The (100) surface of InAl4PSb4 (space group I-4) (19.2 Å film) was studied in WC (remark: doubtful: it includes the strain energy of another functional's geometry), where its γ_surf equals 0.94 J m⁻².

The (110) surface of chalcopyrite ZnSnN2 (space group I-42d) (10.0 Å film) was studied in HSE06, where its γ_surf equals 1.65 J m⁻².

the (1 0 0) KTlS surface (space group #11) (16.7 Å film) was studied in SevenNet-0 (machine-learned potential), where its γ_surf equals 0.09 J m⁻².

The (110) surface of TaIrGe (space group F-43m) (8.4 Å film) was studied in r2SCAN, where its γ_surf equals 2.58 J m⁻².

the (0 1 0) Rb2Au2SeTe surface (space group #38) (3.5 Å film) was studied in HSEsol (remark: doubtful: it includes the strain energy of another functional's geometry), where its γ_surf equals 0.18 J m⁻².

Within LDA, the (1 0 1) Hf4TiZn5 surface (space group #123) (9.5 Å film) (remark: doubtful: it includes the strain energy of another functional's geometry) is found to have a γ_surf of 2.65 J m⁻².

Within PET-OMat-S (machine-learned potential), the (1 0 0) LaCo2AsN surface (space group #63) (7.5 Å film) is found to have a γ_surf of 1.29 J m⁻².

Within optB88-vdW, the (10-10) Y3MnAl3Ge2 surface (space group #189) (17.9 Å film) (remark: not the ground state; doubtful: it includes the strain energy of another functional's geometry) is found to have a γ_surf of 1.42 J m⁻².